Calculated properties

According to r²SCAN, Sb substituting for Al (SbAl) in CaF2-type Al2Pt (1/16 substitution) has an energy of substitution of 1.0 eV.
At the SevenNet-0 (machine-learned potential) level, Ba substituting for K in KCdCO3F (P-6c2) (1 in 6) shows an energy of substitution of -2.7 eV.
At the PBEsol level, Sn substituting for Ga (site 6 of 6) in Ga3PAsSb (Pm) (1 in 12) (remark: doubtful) shows an energy of substitution of 1.1 eV.
At the r²SCAN level, Cd substituting for Hf (CdHf) in 1T-HfTe2 (No. 164) (1/9 substitution) (remark: doubtful: it includes the strain energy of another functional's geometry) shows an energy of substitution of 3.0 eV.